Calculated properties

Au5Cs7O2 [No. 71], holes in the valence band / r2SCAN with spin–orbit coupling (remark: The undoped crystal's own electrons and holes change the coefficient by 10 μV/K or more up to 10¹⁹ per cm³ at 900 K, and the second set's often at heavier doping and lower temperature too. Those values, of which some even have their sign reversed, hang on the gap, and on giving electrons and holes the same relaxation time. r2SCAN usually makes a gap too narrow. HSE06 gives these bands a gap of 1.71 eV) / max. power factor/τ (T = 300 K): 5.1 ×10¹⁰ W/(m K² s) / max. power factor/τ (T = 600 K): 5.5 ×10¹⁰ W/(m K² s) / max. power factor/τ (T = 900 K): 5.0 ×10¹⁰ W/(m K² s)